Calculated properties

When an O atom (neighbours Ga at 1.77 Å (which has 4 O), Ga at 1.79 Å (5 O)) in amorphous gallium-zinc oxide (5:1 Ga:Zn) (defect-free, melt-quenched sample 1, broadened by 1 eV, energy scale aligned to the experimental peak of ZnO) is calculated with LAK with a full core hole on r2SCAN geometries (remark: not checked against measurements; a learned potential made the glass), the oxygen K-edge photoabsorption cross section at peak 1 of 2 is 0.87 Mb and the absolute height of the 2nd of 2 peaks in the oxygen K-edge absorption spectrum is 0.83 Mb.

We ran HSE06 hybrid DFT on the Ga-La pair (GaZr–LaZr) in baddeleyite (zirconium oxide) (lowest-energy structure taken separately for each charge) (remark: not checked against measurements) and found that its V_rel (q = -2, EF = VBM) is 10.7 Å3, its relaxation volume in charge state -2 with the Fermi level at the conduction band minimum is 11.9 Å3, its formation energy shift per percent of tensile biaxial (001) strain, q = -2, at EF = EV is -182 meV/% and its linear coefficient of E_f(ε) for uniaxial stress in the [100] direction, ε > 0 in tension, charge state -2, εF at the VBM is -133 meV/%.

When Cd on the Ta site (CdTa) in tantalum disilicide (TaSi2) (P6222) is calculated with r2SCAN meta-GGA, the Bader charge on Cd is 0.32 e, the atomic magnetic moment of cadmium is 0 Bohr magnetons, the relaxation volume is 6.7 Å3, the closest Cd-Si contact is 2.67 Å and the closest Cd-Ta contact is 3.24 Å.

We ran r2SCAN on HSE06 geometries on Al on Hf's site next to Ga on Hf's site in HfZrO4 (Pc) (polar orthorhombic phase, Hf and Zr in alternate (001) planes, charge -1, spin 1/2, about C1 symmetry, nucleus: Ga with 4 O at 1.90 to 1.96 Å, part of the defect, 2.76 Å from the atom with the most spin) (remark: this charge is never the stable one) and found that its ⁶⁹Ga quadrupolar coupling constant CQ is 23.3 MHz and its atomic spin population (Voronoi partitioning) is -0.001 electrons.